Computed values

With DFT-r2SCAN, we obtain for EuFe2As2 [I4/mmm] a shear modulus of 33.8 GPa and a modulus of elasticity of 86 GPa.
Calculations on Zr2Ni2Sn [P4/mbm] with DFT-r2SCAN yield a shear modulus of 67 GPa and a modulus of elasticity of 174 GPa.
With r2SCAN+rVV10, we obtain for Bi2MnTe4 [R-3m] a shear modulus of 19 GPa and a modulus of elasticity of 47 GPa.
With DFT-r2SCAN, we obtain for epsilon-FeSi-type NiSi a shear modulus of 46 GPa and a modulus of elasticity of 128 GPa. Experiment gives NiSi (Pnma) a Young's modulus of 132 GPa (average for polycrystalline thin film).
With DFT-r2SCAN, we obtain for NaPb2IO6 [P2_1/c] a shear modulus of 27.7 GPa and a modulus of elasticity of 73 GPa.
Calculations on Eu2NbMoN4 [P2/m] with DFT-PBE yield a shear modulus of 126 GPa and a modulus of elasticity of 312 GPa.
With DFT-r2SCAN, we obtain for infinite-layer SrFeO2 [P4/mmm] a shear modulus of 68 GPa and a modulus of elasticity of 172 GPa.
With r2SCAN+rVV10, we obtain for Na3VSe4 [I-43m] a shear modulus of 4 GPa and a modulus of elasticity of 12 GPa.
Calculations on Tl2HgO2 [C2/m] with r2SCAN+rVV10 yield a shear modulus of 10 GPa and a modulus of elasticity of 27 GPa.
With DFT-r2SCAN, we obtain for MgPd [P4/mmm] a shear modulus of 38 GPa and a modulus of elasticity of 102 GPa.
Calculations on Mo3P [I-42m] with DFT-PBE yield a shear modulus of 102 GPa and a modulus of elasticity of 271 GPa.
Calculations on CeMgAg2 [Fm-3m] with DFT-PBE yield a shear modulus of 7 GPa and a modulus of elasticity of 20 GPa.
With r2SCAN+U, we obtain for cochromite (CoCr2O4) a shear modulus of 82 GPa and a modulus of elasticity of 217 GPa.
With DFT-r2SCAN, we obtain for PbAs2O6 [P-31m] a shear modulus of 62 GPa and a modulus of elasticity of 160 GPa.
With DFT-r2SCAN, we obtain for YbHfRe4 [P-3m1] a shear modulus of 70 GPa and a modulus of elasticity of 190 GPa.
Calculations on CrN [P6_3/mmc] (no spin) with DFT-PBE yield a shear modulus of 253 GPa and a modulus of elasticity of 613 GPa. In the lab, CrN (Fm-3m) shows a Young's modulus of 400 GPa (298 K).
Calculations on Na5AgBi2 [I-42d] with r2SCAN+rVV10 yield a shear modulus of 11 GPa and a modulus of elasticity of 29 GPa.
Calculations on Li2GeF6 [P-31m] with r2SCAN+rVV10 yield a shear modulus of 15 GPa and a modulus of elasticity of 38 GPa.
With DFT-r2SCAN, we obtain for Li2CuSiO4 [I-42m] a shear modulus of 57 GPa and a modulus of elasticity of 145 GPa.
With DFT-r2SCAN, we obtain for NaNO3 [P6_3/m] a shear modulus of 11 GPa and a modulus of elasticity of 28 GPa. When NaNO3 (nitratine, R-3c) is measured, the shear modulus is 12 GPa (single crystal, 298 K, isotropic average).
Calculations on Ca2Ni5Zn5 [Cmmm] with DFT-r2SCAN yield a shear modulus of 52 GPa and a modulus of elasticity of 135 GPa.
Calculations on LuHf2B6 [P6/mmm] with DFT-r2SCAN yield a shear modulus of 235.5 GPa and a modulus of elasticity of 527 GPa.
Calculations on Rb2Se3 [Cmc2_1] with r2SCAN+rVV10 yield a shear modulus of 10 GPa and a modulus of elasticity of 25 GPa.
With r2SCAN+rVV10, we obtain for CdI2-type HfS2 a shear modulus of 27 GPa and a modulus of elasticity of 66 GPa.